Computed values

Q: What does harmonic transition-state theory on RPBE//rev-vdW-DF2 give for the reaction CHCO* → CH* + CO* on Mo(110)?
A: The log10 of the forward rate constant in s⁻¹ (200 °C) is 5.8, the log10 of the forward rate constant in s⁻¹ (300 °C) is 7.1, the log10 of the forward rate constant in s⁻¹ (400 °C) is 8.1 and the log10 of the backward rate constant in s⁻¹ (300 °C, per site at unit coverages) is 3.2.

Task: estimate the PBE0-D3(BJ) on r2SCAN+rVV10 geometries result for the reaction Y-O + H2O → Y-OH + H-O of one molecule with one Y-O bond in amorphous Y2O3 (at one 2.27 Å bond picked for a low product and as typical, with the attacked Y bonded to 7 O, and the leaving O to 4 Y at angles of 93°, 123° and 133° to the bond) (remark: a learned potential made the glass).
Answer: calculated gap of the cell at Γ (before the molecule comes) 6.05 eV and calculated gap of the cell at Γ (with the molecule beside it, before it reacts) 6.00 eV

Q: What does ωB97M-V//ωB97X-D3(BJ) give for the gas-phase dissociation Si(NH3) → Si + NH3 (remark: not checked against measurements)?
A: The bond dissociation energy at 0 K is 0.90 eV.

Q: What does r2SCAN on r2SCAN+rVV10 geometries give for a surface N atom (bonded to 2 Si, and to Ga of the adsorbate; 1.4 Å below the adsorbate-free surface's top heavy atom) beside the adsorbed product of the step N-GaEt2* + NH3 → N-GaEt(NH2)* + C2H6 (earlier: GaEt3 binds at N-H and loses Et as C2H6) on β-Si3N4(0001) surface with 6.0 NH2 and 6.0 NH groups per nm² (coverage 0.67 × 10¹⁴ cm⁻²) (remark: the product may have lower forms)?
A: The Bader charge of N (ground state) is -2.13 e and the Bader charge of N (with the core hole, counting its charge) is -1.62 e.

Q: What does PBE0-D3(BJ)//ωB97X-D3(BJ) give for the gas-phase dissociative electron attachment e⁻ + Ru(EtCp)Me(CO) → Ru(EtCp)(CO)⁻ + CH3 (remark: not checked against measurements)?
A: The thermochemical threshold energy at 0 K is 1.30 eV.

Task: estimate the r2SCAN+rVV10//rev-vdW-DF2 result for the reaction Ru(acac)2(CO)2* → Ru(CH3C(O)CHC(CH2)O)(acac)(CO)2* + H* on Ru(0001) precovered with 5.0 H per nm² (1.59 nm² cell, acac: acetylacetonate) (remark: the same calculation in rev-vdW-DF2 missed its lab check on clean surfaces' barriers; the search may have missed a lower arrangement of the layer; the top lies below the separated reactants or products).
Answer: activation barrier from the adsorbed reactant -0.02 eV and energy of the transition state less that on the clean surface, both relative to the gas 0.20 eV

Q: What does LAK + Boltzmann transport give for bcc Mo(110) under a thin melt-quenched SiC layer (layer of 45 atoms per nm², mean of 2 samples, 112 Å² surface cell) (remark: the same calculation in r2SCAN missed its lab check; a learned potential made the layer)?
A: The diffuseness 1 - p of electron scattering (share of drift momentum lost, 0 if specular) is 0.734, the added resistivity times thickness per surface of a thick film (averaged over current directions) is 7.99 μΩ cm nm, the added resistivity times thickness per surface of a thick film (current along [001]) is 9.87 μΩ cm nm and the added resistivity times thickness per surface of a thick film (current along [1-10]) is 6.11 μΩ cm nm.

Q: What does harmonic transition-state theory on optB88-vdW//rev-vdW-DF2 give for the step in which adsorbed MoCl5 and adsorbed SiCl3 react to give adsorbed MoCl4 and adsorbed SiCl4 on Si-terminated Mo3Si(110) (remark: the same calculation in rev-vdW-DF2 missed its lab check on barriers; a lower minimum than the products' lies just after the saddle)?
A: The log10 of the backward rate constant in s⁻¹ (300 °C, per site at unit coverages) is 12.6.

Q: What does RPBE//r2SCAN+rVV10 give for the reaction O-Ta(NMe2)4* + H2O → O-Ta(NMe2)3(OH)* + HNMe2 (co-reactant's ligand exchange; following O-H* + Ta(NMe2)5 → O-Ta(NMe2)4* + HNMe2; the grafted Ta is bonded to one O of the surface) on α-cristobalite SiO2(101) with single silanols (one OH per surface Si) at 4.9 per nm² (1.63 nm² supercell) (remark: not checked against measurements)?
A: The adsorption energy before reaction (negative if bound) is -0.34 eV, the reaction energy (from the separated reactants to the separated products) is -0.89 eV, the reaction energy (from the separated reactants to the separated products, at the best site found) is -1.23 eV, the reaction energy (from the separated reactants to the adsorbed products, before desorption) is -0.89 eV and the desorption energy of the gaseous product is 0.00 eV.

Task: estimate the LDA on r2SCAN+rVV10 geometries result for a ferroelectric Pca2_1 Hf0.5Zr0.5O2(001) film sandwiched between Mo(110) electrodes under short-circuit conditions (8 cation planes thick, ordered alloy, bcc Mo strained to fit the film, abrupt single-domain model, polarization counted from cubic fluorite, with La in place of all the outermost cations and 1/2 O removed for each outermost cation at its top interface) (remark: not checked against measurements).
Answer: difference between the polarities in the two interfaces' mean electron barrier (polarized up minus down) -0.28 eV and energy difference between the polarities (polarized up minus down) -0.50 J/m²

Q: What does r²SCAN give for an O atom (bonded to 2 In and 2 Zn; 3.26 Å from the defect) at an O vacancy (charge 0; the missing O was bonded to 3 In; nearest metals In at 1.8 Å, In at 2.3 Å, In at 2.3 Å, Ga at 3.6 Å and Zn at 3.6 Å) in low-density non-crystalline InGaZnO4 (mass density 5.53 g/cm³) (remark: such values missed their lab check; a learned potential made the glass)?
A: The quadrupole coupling C_Q of ¹⁷O is -1.89 MHz and the field-gradient asymmetry η is 0.09.

Task: estimate the r2SCAN+rVV10 result for a short-circuited thin-film capacitor of (001)-oriented P4mm BaTiO3 contacted by the RuO2 planes of two SrRuO3(001) electrodes (17 cation planes thick, ending in BaO, at -1% biaxial strain, cubic perovskite SrRuO3 strained to fit the film, abrupt single-domain model, at the interface that the polarization points toward) (remark: not checked against measurements).
Answer: distance from the film's outermost cations to the electrode's first plane 1.98 Å, buckling of the electrode's first plane 0.02 Å, Bader charge of the nearer half of the electrode -1.90 e/nm², mean Bader charge of the film's outermost O -1.20 e and greatest height of the film's O beyond its outermost cations -0.12 Å

Q: What does HSE06-D3(BJ)//r2SCAN+rVV10 give for the reaction SiMe3(NMe2) → SiMe3* + NMe2* (dissociative adsorption) on bare MgO film surface, (100) orientation (1.41 nm² supercell) (remark: r2SCAN+rVV10 missed its lab check on barriers; the saddle covers only part of the step)?
A: The activation barrier (from the adsorbed state) is 1.26 eV, the transition-state energy (relative to the separated reactants) is 0.13 eV, the reverse barrier (from an intermediate) is 0.31 eV and the overall barrier (largest rise from any state to a later one) is 1.26 eV.

Q: What does HSE06 on r2SCAN+rVV10 geometries give for antipolar orthorhombic (Pbca) ZrO2 doped with 3.12 cat.% Ca, charge-compensated by oxygen vacancies on 1.56% of the O sites (epitaxially strained to the (111) plane of the polar phase at -3% biaxial strain, in its own lowest-energy orientation, single Zr31CaO63 SQS) (remark: not checked against measurements)?
A: The highest filled level relative to the polar Pca21 film's (aligned at the anions) is -0.14 eV and the lowest empty level relative to the polar Pca21 film's (aligned at the anions) is 0.02 eV.

Q: What does r2SCAN + a Boltzmann size-effect model give for LaPd [Cmcm, orthorhombic] ((001) surface orientation, [100] transport direction, no grain boundaries, purely diffuse surface scattering) (remark: not checked against measurements; its bulk resistivity comes from a calculation that missed its lab check)?
A: The thin-film resistivity at 295 K (5 nm thick) is 33.8 μΩ cm, the thin-film resistivity at 295 K (10 nm thick) is 28.5 μΩ cm and the thin-film resistivity at 295 K (20 nm thick) is 25.8 μΩ cm.

Task: estimate the RPBE result for the Σ85 (760)[001] symmetric tilt grain boundary in fcc Rh (remark: the same calculation in r2SCAN missed its lab check; a lower structure may exist; may depend on the cell's size).
Answer: grain boundary energy 0.962 J/m²